First-principles data

At the TASK level, Ca<sub>4</sub>SeTe<sub>3</sub> (space group Cmmm) shows a hole eff. mass (directional harmonic avg.) of 0.428 m0.
At the mTASK level, Na2Ga2TeSe3 (space group C2) shows a hole eff. mass (directional harmonic avg.) of 0.730 m0.
At the PBEsol+D3(BJ) level, ZnSiN2 (space group R-3m) (+2.4% uniaxial strain along [0001], other dimensions held) shows a hole eff. mass (directional harmonic avg.) of 0.646 m0.
At the MS0 level, HfSn<sub>2</sub>C<sub>3</sub> (space group P3m1) shows a hole eff. mass (directional harmonic avg.) of 0.472 m0.
According to DFT (PBEsol), AuBr (space group I4<sub>1</sub>/amd) (with the lattice vectors of AuCl) has a hole eff. mass (directional harmonic avg.) of 0.172 m0.
At the DFT (r2SCAN) level, Pb6S5Te (space group C2/m) (remark: doubtful) shows a hole eff. mass (directional harmonic avg.) of 0.147 m0.
At the DFT (PBEsol) level, CaMgSeS (space group Amm2) (remark: doubtful) shows a hole eff. mass (directional harmonic avg.) of 0.435 m0.
At the mBEEF level, FrNa<sub>4</sub>Br<sub>5</sub> (space group Immm) shows a hole eff. mass (directional harmonic avg.) of 2.065 m0.
At the r²SCAN+rVV10 level, Cd<sub>6</sub>SSe<sub>4</sub>Te (space group P3m1) shows a hole eff. mass (directional harmonic avg.) of 0.302 m0.
According to DFT (r2SCAN), CdHgZn<sub>6</sub>Te<sub>8</sub> (space group P3m1) has a hole eff. mass (directional harmonic avg.) of 0.270 m0.
At the vdW-DF-cx level, Al7P2As4Sb (space group R3m) shows a hole eff. mass (directional harmonic avg.) of 0.298 m0.
According to rVV10, Mo<sub>2</sub>O<sub>2</sub>Br<sub>7</sub>Cl (space group P1) (remark: doubtful) has a hole eff. mass (directional harmonic avg.) of 1.047 m0.
At the DFT (r2SCAN) level, Al<sub>4</sub>BNPAs<sub>3</sub> (space group Cm) (remark: doubtful: the gap is so narrow that the bands may be inverted) shows a hole eff. mass (directional harmonic avg.) of 0.459 m0.
According to LMBJ, RbBeP (space group P6<sub>3</sub>/mmc) has a hole eff. mass (directional harmonic avg.) of 0.514 m0.
According to r²SCAN+D3(BJ), Ga<sub>2</sub>TeS<sub>4</sub> (space group C2/m) has a hole eff. mass (directional harmonic avg.) of 0.655 m0 and a highest zone-center phonon frequency of the computed cell of 408.1 cm-1.
According to r²SCAN+D4, Sr2BiSbO6 (space group R-3) has a hole eff. mass (directional harmonic avg.) of 1.057 m0 and a highest zone-center phonon frequency of the computed cell of 689.8 cm-1.
At the DFT (PBEsol) level, LiScSeTe (space group P3m1) shows a hole eff. mass (directional harmonic avg.) of 0.282 m0, a c<sub>11</sub> of 76.91 GPa, a c<sub>12</sub> of 26.99 GPa, a c<sub>13</sub> of 24.35 GPa and a c<sub>33</sub> of 63.83 GPa.
According to DFT (r2SCAN), Ra<sub>2</sub>YSbO<sub>6</sub> (space group Fm-3m) (remark: doubtful) has a hole eff. mass (directional harmonic avg.) of 1.549 m0.
At the DFT (PBEsol) level, Cd<sub>2</sub>MgCaSe<sub>4</sub> (space group P2/m) shows a hole eff. mass (directional harmonic avg.) of 0.427 m0, a G<sub>H</sub> of 30.33 GPa, an E<sub>Hill</sub> of 78.52 GPa, a ν (Hill average) of 0.294 and a longitudinal sound speed in the polycrystalline material of 4.330 km s⁻¹.
At the DFT (r2SCAN) level, NaInSTe (space group Cc) (remark: doubtful) shows a hole eff. mass (directional harmonic avg.) of 1.044 m0.
At the DFT (LDA) level, SrLa<sub>2</sub>SnO<sub>6</sub> (space group R3) shows a hole eff. mass (directional harmonic avg.) of 1.587 m0.
According to rVV10, Ag<sub>2</sub>TeF<sub>6</sub> (space group R-3) (remark: doubtful) has a hole eff. mass (directional harmonic avg.) of 5.793 m0.
At the AM05 level, CaCdOS (space group P6<sub>3</sub>mc) shows a hole eff. mass (directional harmonic avg.) of 0.515 m0.
According to DFT (LDA), Bi2Sb2STe5 (space group R3m) has a hole eff. mass (directional harmonic avg.) of 0.386 m0.
At the PBEsol+D3 level, SiC<sub>3</sub>N<sub>4</sub> (space group Pm) shows a hole eff. mass (directional harmonic avg.) of 0.710 m0.
According to MVS, KLi2As (space group R3m) (remark: doubtful) has a hole eff. mass (directional harmonic avg.) of 0.562 m0.
At the r²SCAN+D4 level, CsInO2 (space group R-3m) (remark: doubtful) shows a hole eff. mass (directional harmonic avg.) of 1.003 m0.
According to r²SCAN+D3(BJ), GaBrI<sub>2</sub> (space group C2/m) (remark: doubtful) has a hole eff. mass (directional harmonic avg.) of 1.349 m0.
According to AK13, Cs<sub>3</sub>RbTe<sub>2</sub> (space group P-4m2) (remark: doubtful) has a hole eff. mass (directional harmonic avg.) of 3.457 m0.
According to r²SCAN+rVV10, KAgZn<sub>3</sub>S<sub>2</sub>O<sub>2</sub> (space group Cm) (remark: doubtful) has a hole eff. mass (directional harmonic avg.) of 0.805 m0.
At the r²SCAN+rVV10+SOC level, PbHg<sub>2</sub>ZnTe<sub>4</sub> (space group Pmm2) (remark: doubtful: the gap is so narrow that the bands may be inverted) shows a hole eff. mass (directional harmonic avg.) of 0.621 m0.
According to DFT (PBEsol), BaPbTe<sub>2</sub> (space group R-3m) has a hole eff. mass (directional harmonic avg.) of 0.347 m0, a G<sub>H</sub> of 19.71 GPa, an E<sub>Hill</sub> of 50.39 GPa, a c<sub>11</sub> of 62.10 GPa and a c<sub>12</sub> of 18.46 GPa.